Computed values

Within rev-vdW-DF2, the sublimation 1/2 Zr2(C6H18N4Si)2(NMe2)4(s) → ZrC10H30N6Si(g) (C6H18N4Si has SMILES CN(C)[Si]([N-2])(N(C)C)N(C)C) (molecular crystal, space group C2/c, 2 formula units per primitive cell) (remark: this method missed its lab check on differences between like compounds) is found to have a ZPE(gas) − ZPE(crystal) of -4.1 kJ mol⁻¹.
the phase change MoOF4 (solid) → MoOF4 (gas) (one-dimensional polymer, space group P21/c, primitive-cell Z = 8) was studied in rev-vdW-DF2 (remark: this method missed its lab check on differences between like compounds), where its ZPE(gas) − ZPE(crystal) equals -2.8 kJ mol⁻¹.
Within rev-vdW-DF2, the sublimation 1/2 In2(C7H10F6NO2)2(Me)4(s) → InC9F6H16NO2(g) (C7H10F6NO2 has SMILES COCCNCC([O-])(C(F)(F)F)C(F)(F)F) (molecular crystal, space group P21/c, 2 formula units per primitive cell) (remark: this method missed its lab check on differences between like compounds) is found to have a ZPE(gas) − ZPE(crystal) of -6.1 kJ mol⁻¹.
the sublimation Cu2(C9H19N2O)2(s) → Cu2(C9H19N2O)2(g) (C9H19N2O has SMILES CCOC(=NC(C)C)[N-]C(C)C) (2 formula units per primitive cell of the P21/c molecular crystal) was studied in rev-vdW-DF2 (remark: this method missed its lab check on differences between like compounds), where its ZPE(gas) − ZPE(crystal) equals -5.0 kJ mol⁻¹.